PBEsol gives the step along [011] on the Al-terminated (100) surface of ruthenium monoaluminide (RuAl) in Pm-3m (unreconstructed, one layer high, from the vicinal (6 -1 1) surface with terraces 12.6 Å wide, lowest-energy edge termination in PBEsol at midway chemical potentials, whose least coordinated atom is Al with 6 neighbours, stoichiometric) (remark: the same calculation in r2SCAN+rVV10 missed its lab check) a formation energy per step-edge period of 1294 meV and an E<sub>step</sub> per unit length of 307.4 meV/Å.
RPBE on rescaled PBEsol geometries gives the step running along the [-12-10] direction on the (10-10) facet of elemental ruthenium (Ru) in P6<sub>3</sub>/mmc (unreconstructed, terrace ending in a close pair of planes, one layer high, from the vicinal (40-41) surface with terraces 16.9 Å wide, lowest-energy edge termination in PBEsol, whose least coordinated atom is Ru with 8 neighbours) (remark: the same calculation in r2SCAN+rVV10 missed its lab check) a formation energy per step-edge period of 211 meV and an E<sub>step</sub> per unit length of 77.4 meV/Å.